Compound, System, Method, Remark, Bader charge of the attacked Sn [e], Bader charge of the leaving O [e]
amorphous SnO2, "reaction Sn-O + CH3OH → Sn-OCH3 + H-O of one molecule with one Sn-O bond, at one 2.11 Å bond picked as typical, with the attacked Sn bonded to 6 O, and the leaving O to 3 Sn at angles of 104° and 104° to the bond, before the molecule comes", r2SCAN+rVV10, a learned potential made the glass, 2.57, -1.29